At the HSE level, the (Ti_Si–Si_C) defect complex in 4H-SiC (4H polytype, charge -1, spin 1/2, on the quasi-cubic site of C and the quasi-cubic site of Si, about Cs symmetry, nucleus: Si with 4 C at 1.83 to 1.90 Å, 3.23 Å from the atom with the most spin, mean of 2 alike) (remark: the isotropic part lacks core polarization) shows an eigenvalue of A(²⁹Si) closest to zero of -19.5 MHz, an intermediate-magnitude principal value of the ²⁹Si hyperfine tensor of -20.3 MHz and a ²⁹Si principal hyperfine coupling constant of largest magnitude of -23.3 MHz.

At the HSE level, an Ag_Si center in beta-Si3N4 (charge -1, spin 1, about Cs symmetry, nucleus: Si with 4 N at 1.64 to 1.75 Å, 3.0 Å from the atom with the most spin, mean of 2 alike) (remark: the isotropic part lacks core polarization) shows an eigenvalue of A(²⁹Si) closest to zero of 2.97 MHz, an intermediate-magnitude principal value of the ²⁹Si hyperfine tensor of 3.84 MHz and a ²⁹Si principal hyperfine coupling constant of largest magnitude of 4.17 MHz.

According to HSE, Zn on Si's site next to interstitial Na in diamond cubic Si (Fd-3m) (charge 0, spin 1/2, about Cs symmetry, nucleus: Si with 3 Si at 2.33 to 2.40 Å, 1 Zn at 2.45 Å and 1 Na at 2.73 Å, 4.02 Å from the atom with the most spin, mean of 2 alike) (remark: probably depends on the cell's size; rough, as it's sensitive to the k-mesh; the isotropic part lacks core polarization) has an eigenvalue of A(²⁹Si) closest to zero of -2.22 MHz, an intermediate-magnitude principal value of the ²⁹Si hyperfine tensor of -2.66 MHz and a ²⁹Si principal hyperfine coupling constant of largest magnitude of -14.7 MHz.